Compound  Space group  Method  Elastic modulus C33 [GPa]  Elastic modulus C44 [GPa]  Elastic modulus C66 [GPa]
SmAlO₃  Pnma  BEEF-vdW  364  137  144